Computed values

Task: estimate the RPBE result for Ag at the (11-22)[1-100] symmetric tilt grain boundary in hcp Ru (one solute atom per 0.95 nm²) (remark: only its sign in r2SCAN was checked against measurements).
Answer: Rice-Wang embrittlement energy per solute atom, signed negative for embrittlers and positive for cohesion enhancers, solute not redistributed after cleavage -1.70 eV

Task: estimate the RPBE result for W at the Σ11 (332)[1-10] symmetric tilt grain boundary in fcc Cu (one solute atom per 1.20 nm²) (remark: only its sign in r2SCAN was checked against measurements).
Answer: Rice-Wang embrittlement energy per solute atom, signed negative for embrittlers and positive for cohesion enhancers, solute not redistributed after cleavage 0.76 eV